Q: What does DFT (PBEsol) give for H in an interstitial position in c-indium oxide (charge state +1)?
A: The distance from H to In (the 3rd nearest In) is 2.62 Å and the stretching force constant between H and In (the 3rd nearest In) is 1.6 eV/Å².